Bi$_2$Sb$_4$Te$_9$ (space group P$\bar{3}$m1) by rev-vdW-DF2 => density ρ 6.80 g/cm³, energy relative to competing phases -2 meV per atom